Calculated properties

Crystal; Symmetry; Theory; Mean Bader charge (Li) [e]; Mean Bader charge (Cu) [e]; Mean Bader charge (Sb) [e]; Mean Bader charge (O) [e]
orthorhombic LiCuSbO4; Imma; r2SCAN+U; 0.91; 1.20; 3.00; -1.28